Computed values

Calculations on a S-on-Ga antisite defect (S(Ga)) in Ga2SiS (No. 122) (growth conditions most conducive to defect formation) with r2SCAN with HSE06 band edges (remark: further charges may be stable) yield a formation energy ΔEf with the Fermi level at the center of the bandgap of 1.99 eV.
Calculations on the (101) surface of Pt5GaP (P4/mmm) (ending in half a plane of Pt over Pt and Pt) with r2SCAN meta-GGA yield a WF of 4.99 eV.
With r2SCAN with HSE06 band edges, we obtain for a substitutional Dy impurity at the Ca site (Dy(Ca)) in α-CaSiO3 (No. 15) (4e site at (0, 0.0, 0.25), most favorable growth conditions for the defect) a formation energy ΔEf with the Fermi level at the center of the bandgap of -0.94 eV.
With r2SCAN with HSE06 band edges, we obtain for an O vacancy (V(O)) in Y2(CO3)3 (No. 199) (12b position, fractional coordinates 0.48, 0, 0.25, optimal growth conditions for forming the defect) a formation energy ΔEf with the Fermi level at the center of the bandgap of 2.29 eV.
Calculations on the (001) surface of Cs2WO4 (No. 62) (outermost layer O, subsurface CsWO, from the bulk band edges) with HSE06 hybrid DFT yield an electron affinity (EA) of 1.41 eV.
With HSE06 hybrid DFT, we obtain for the (103) surface of Ag2MgSnSe4 (No. 121) (outermost layer Ag, subsurface Se and Mg, from the bulk band edges) an electron affinity (EA) of 4.87 eV.
With HSE06 hybrid DFT, we obtain for a substitutionally disordered alloy of AlP0.923N0.077 (No. 216) a theoretical band-gap energy of 2.15 eV.
With r2SCAN+rVV10, we obtain for a neutral P vacancy (V(P)) in BaCd2P2 (No. 164) (P-rich) an unrelaxed formation energy E_f of 3.09 eV and a net magnetic moment change Δμ of 1 μB.
Calculations on the (010) surface of DyAgSe2 (No. 19) (outermost layer Se, subsurface Se and DyAg, from the bulk band edges) with HSE06 hybrid DFT (remark: 4f levels left out) yield an electron affinity (EA) of 4.31 eV.
Calculations on the (101) surface of L-SbOF (No. 62) (outermost layer F, subsurface Sb) with r2SCAN+rVV10 yield a surface energy of 0.21 J m-2.
With HSE06 hybrid DFT, we obtain for an Au-on-K antisite defect (Au(K)) in K2Au2SnS4 (No. 2) (lattice site 2i, frac. coords [0.21, 0.19, 0.58]) a transition level ε(0/2−) measured from the VBM of 2.08 eV and a transition level ε(0/2−) measured down from the CBM of 0.58 eV.
With r2SCAN meta-GGA, we obtain for F on O's site next to N on O's site in rutile SnO2 (P42/mnm) (remark: F_O–N_O(+5) may not be converged; the host may rearrange around F_O–N_O(+5); N_O(+4) may not be converged; the host may rearrange around N_O(+4)) a binding energy Eb (F(O)^+ + N(O)^4+ ⇌ (F(O)-N(O))^5+, > 0 is attractive) of -0.97 eV.